First-principles data

| Compound | Symmetry | Case | Functional | Result | observed |
|---|---|---|---|---|---|
| monoclinic MoO2F2·H2O | P21/m, #11 | - | HSE06 hybrid DFT | calculated bandgap 4.43 eV | - |
| KCuP3 | Cmmm | - | r2SCAN meta-GGA | localized surface plasmon resonance quality factor −ε_1/ε_2 at 633 nm 0.00; 633 nm reflectivity 21 %; visible light transmittance of a film 10 nm thick 82 %; polarization-dependent reflectance difference (633 nm) 16 points; a* minus b* in the CIE L*a*b* colour space 24 | - |
| monoclinic Th2SiN4 | P21/m, #11 | - | r2SCAN meta-GGA | total magnetic moment per atom 0.00 μB/atom | - |
| La2NiN2 | I4/mmm | - | r2SCAN+rVV10 | ρ 7.19 g/cc; energy relative to competing phases -35 meV atom⁻¹; cohesive energy (E_coh) 5.89 eV per atom; density of states at the Fermi energy 0.18 per eV per atom | - |
| monoclinic AgScF6 | P21/c, #14 | - | HSE06 hybrid DFT | calculated lowest direct bandgap 2.61 eV | - |
| tetragonal Ti2NbH2 | I4/mmm, #139 | - | r2SCAN meta-GGA | formation energy per atom -0.24 eV per atom | - |
| tetragonal Li2Cd2AsI3 | P-4m2, #115 | - | r2SCAN+rVV10 | average volume per atom 32.6 Å3/atom | - |
| hexagonal Lu3Si3C2H | P-62m, #189 | - | r2SCAN meta-GGA | ρ 8.45 g/cc; cohesive energy (E_coh) 5.20 eV per atom; density of states at the Fermi energy 0.177 per eV per atom | - |
| tetragonal ordered Hg0.2Zn0.8Te | I-4, #82 | temperature: 300, bands: hse06, carriers: electrons, doping: 19 | strained cells' stresses (r2SCAN+rVV10) | P-wave modulus (AMSET input) 80 GPa | - |
| tetragonal LiPbSeBr | P4/nmm, #129 | - | optB86b-vdW | formation energy per atom -0.99 eV per atom | - |
| tetragonal Li4CdP2 | P-4m2, #115 | - | r2SCAN+rVV10 | formation energy per atom -0.53 eV per atom | - |
| Si2SBr2 | C2/m | - | r2SCAN+rVV10 | calculated bandgap 1.11 eV | - |
| hexagonal RbSr(CO3)F | P-6m2, #187 | - | DFT (PBE) | formation energy per atom -2.43 eV per atom | - |
| orthorhombic ZrO(CO3) | Amm2, #38 | - | r2SCAN+rVV10 | total magnetic moment per atom 0.00 μB/atom | - |
| K2NbO3(OH) | P21 | - | r2SCAN meta-GGA | total magnetic moment per atom 0.00 μB/atom | - |
| orthorhombic ScHfZr2Ni2 | Cmmm, #65 | - | r2SCAN meta-GGA | ρ 7.91 g/cc; cohesive energy (E_coh) 5.47 eV per atom; density of states at the Fermi energy 0.815 per eV per atom | - |
| Mn3Pt | I4/mmm | - | r2SCAN meta-GGA | maximum atomic magnetic moment μ_max 3.90 μB; μ_0M_s 0.00 T; magnitude of the spin polarisation P at the Fermi energy 0.0 %; ferromagnetic stabilization energy relative to the lowest competing magnetic order -209.6 meV per magnetic atom | Mn3Pt (Cu3Au type, Pm-3m): ordered moment 3 μB (for Mn, 77 K, atomically ordered) |
| cubic CsTaO3 | Fd-3m, #227 | - | HSE06 hybrid DFT | calculated lowest direct bandgap 4.57 eV | - |
| tetragonal BaPd2AuP | P4/nmm, #129 | - | r2SCAN meta-GGA | total magnetic moment per atom 0.00 μB/atom | - |
| triclinic NaZn3BO5 | P1, #1 | - | HSE06 hybrid DFT | calculated lowest direct bandgap 3.95 eV | - |
| hexagonal CaPtP | P-6m2, #187 | - | DFT (PBEsol) | ρ 7.55 g/cc; density of states at the Fermi energy 0.42 per eV per atom | - |
| rhombohedral NaBa(BH4)2 | R-3m, #166 | - | r2SCAN meta-GGA | average volume per atom 10.5 Å3/atom | - |
| tetragonal NiCuAl2Si2 | P-4m2, #115 | - | r2SCAN meta-GGA | minimum over directions of the r2SCAN phonon-limited resistivity ρ at 300 K 5.32 micro-ohm cm; ρ_max/ρ_min over crystal directions in r2SCAN 1.03; r2SCAN electron-phonon resistivity at 77 K in the Ziman approximation 0.43 micro-ohm cm; phonon-limited temperature coefficient of resistivity α (r2SCAN, 300 K) 0.42 % per K; r2SCAN Drude scattering time τ at 300 K 24.6 fs; plasma energy ħω_p (r2SCAN) 6.09 eV | - |
| tetragonal BeB2S4 | I-42m, #121 | - | r2SCAN meta-GGA | ρ 2.70 g/cc; cohesive energy (E_coh) 4.61 eV per atom | - |
| tetragonal Ti2O3F | P4/mmm, #123 | wavelength: 633, thickness: 10 | PBEsol, from the optical spectrum | Drude plasma energy ħω_p 4.13 eV | - |
| MoS2 | P63/mmc | - | r2SCAN meta-GGA | formation energy per atom -0.98 eV per atom | formation enthalpy -276.1 kJ/mol, or -0.9539 eV/atom (molybdenite, C7, 298.15 K) |
| cubic LiRh2Al | Fm-3m, #225 | - | DFT (PBEsol) | ρ_ph(300 K) along the most conductive axis 6.83 micro-ohm cm; ρ_max/ρ_min over crystal directions 1.00; resistivity due to phonon scattering at 77 K, calculated with Ziman's formula 1.06 micro-ohm cm; phonon-limited TCR at 300 K 0.37 % per K; electron mean free time in the Drude model at 300 K 12.4 fs; Drude plasma frequency ω_p from PBEsol 7.60 eV | - |
| hexagonal Mg2ZnBN3 | P63/mmc, #194 | - | r2SCAN+rVV10 | average volume per atom 12.0 Å3/atom | - |
| tetragonal Pt4ZnInSi | P4/mmm, #123 | - | r2SCAN meta-GGA | 300 K resistivity of 8-nm-wide square nanowires calculated with the r²SCAN functional 12.5 micro-ohm cm | - |
| trigonal SrMg5As4 | P-3m1, #164 | - | the Wannier-Mott model (on r2SCAN's masses and permittivity) | exciton radius in the hydrogenic Wannier-Mott model 46.1 Å; excitonic binding energy E_B from the Mott–Wannier model 0.019 eV | - |
| cubic Fe7GaN8 | F-43m, #216 | - | r2SCAN meta-GGA | average volume per atom 11.1 Å3/atom | - |
| triclinic LiPHF5 | P-1, #2 | - | r2SCAN meta-GGA | formation energy per atom -2.51 eV per atom | - |